We ran PET-OMAD-S (machine-learned potential) on ZrTi4Nb3N8 [#160] and found that its E_f is -1.66 eV per atom.